Simulation summary

CuInSiTe₄ (space group #82) / DFT (LDA) / electron effective mass m*: 0.45 m₀
In₅Ga₂AsSb₆ (space group #160) / PET-OMAD-S (machine-learned potential) / formation enthalpy: -0.1 eV per atom